Simulation summary

sodium barium orthovanadate (NaBaVO$_4$) [P3m1] by HSE06 -> computed least direct gap 5.45 eV
Na$_2$PtH$_6$ [Fm-3m] by HSE06 -> energy of formation -0.4 eV per atom
LiV$_3$O$_6$ [R3] by r2SCAN -> net moment 0.4 μB per atom
Ti$_2$NbBi [Ama2] by r2SCAN -> net moment 0.4 μB per atom